DFT results

r²SCAN shifted to the HSE06 gap run on ZrScAgS4 (Imma, #74) finished: refractive index extrapolated to infinite wavelength = 2.79, high-frequency relative permittivity = 7.76, refractive index at a wavelength of 589 nm = 3.13, double refraction at long wavelengths = 0.028, refractive-index anisotropy at 589 nm = 0.061, photon energy hν at the 1 per micron onset of direct absorption = 1.54 eV
r²SCAN+U shifted to the HSE06 gap run on Dy2Mo2O7 (I41/a) finished: refractive index perpendicular to the c axis at 589 nm = 2.29, RI at 589 nm (along c) = 2.32